Ccce AuSn4(001) on I41/amd ZrSiO4(100); r²SCAN+rVV10; shortest distance across: 2.25 Å; interface dipole: -0.162 eV